Simulation summary

compound; symmetry; case; theory; remark; result; observed
wurtzite aluminium nitride; P6_3mc, hexagonal; +1% strain applied along the [0001] axis; HSE03; -; calculated direct band gap 5.294 eV; unstrained AlN (2H, P63mc): band gap 6.2 eV (direct)
SrCr7O12; Im-3; -; PBE+U; -; formation energy -2.28 eV atom⁻¹; -
Hf4SO7; P1, triclinic; -2% strain applied along the [010] axis; PBE; doubtful; CBM effective mass 1.02 m₀; -
LaAgTi2O6; P4/mmm, tetragonal; -; SCAN; -; calculated band gap 2.24 eV; -